DFT results

With PET-MAD-S 1.6 (machine-learned potential), we obtain for the (100) surface of orthorhombic NiCo2Si6 (Immm) (3.8 Å film) a surface energy per unit area of 1.75 J/m^2.

Calculations on the (11-20) surface of PbSnSe2 (R-3m) (8.7 Å film) with DFT (PBE) yield a surface energy per unit area of 0.20 J/m^2.

With DFT-LDA, we obtain for the (0001) surface of rhombohedral Li3Ga2 (R-3m) (13.8 Å film) (remark: doubtful: it includes the strain energy of another functional's geometry) a surface energy per unit area of 2.09 J/m^2.

With MACE-MPA-0 (machine-learned potential), we obtain for the (11-20) surface of Bi3Se2S (P-3m1) (4.5 Å film) a surface energy per unit area of 0.19 J/m^2.

Calculations on the (100) surface of tetragonal BaAl4 (I4/mmm) (11.3 Å film) with MACE-MPA-0 (machine-learned potential) yield a surface energy per unit area of 0.73 J/m^2.

With SevenNet-l3i5 (machine-learned potential), we obtain for the (100) surface of monoclinic NiCu5 (C2/m) (6.1 Å film) a surface energy per unit area of 1.18 J/m^2.

Calculations on the (110) surface of tetragonal niobium arsenide (I4_1md) (3.6 Å film) with DFT (PBE) (remark: doubtful: it includes the strain energy of another functional's geometry) yield a surface energy per unit area of 1.69 J/m^2.

With TPSS, we obtain for the (100) surface of Ga2Al3As5 (Imm2) (8.1 Å film) (remark: doubtful: it includes the strain energy of another functional's geometry) a surface energy per unit area of 0.67 J/m^2.

Calculations on the (100) surface of tetragonal TiMoC (I-4m2) (8.5 Å film) with PET-OMAD-S (machine-learned potential) yield a surface energy per unit area of 2.22 J/m^2.

Calculations on the (110) surface of HfNbC2 (P4/mmm) (9.1 Å film) with SevenNet-0 (machine-learned potential) yield a surface energy per unit area of 1.67 J/m^2.

With r2SCAN meta-GGA, we obtain for the (0001) surface of α-quartz-type beryllium fluoride (7.0 Å film) a surface energy per unit area of 0.95 J/m^2.

With DFT (PBE), we obtain for the (010) surface of orthorhombic ScVGe2Si2 (Amm2) (5.4 Å film) (remark: doubtful: it includes the strain energy of another functional's geometry) a surface energy per unit area of 1.52 J/m^2.

With PET-OMAD-S (machine-learned potential), we obtain for the (11-20) surface of GaAlPSb (R3m) (8.3 Å film) a surface energy per unit area of 0.55 J/m^2.

Calculations on the (001) surface of KMnS2 (C2/c) (9.7 Å film) with SevenNet-0 (machine-learned potential) yield a surface energy per unit area of 0.43 J/m^2.

Calculations on the (110) surface of zinc-blende indium nitride (3.6 Å film) with DFT-LDA (remark: doubtful: it includes the strain energy of another functional's geometry) yield a surface energy per unit area of 1.25 J/m^2.

With DFT (PBE), we obtain for the (100) surface of tetragonal TiWTe8 (P422) (12.9 Å film) (remark: doubtful: it includes the strain energy of another functional's geometry) a surface energy per unit area of 0.07 J/m^2.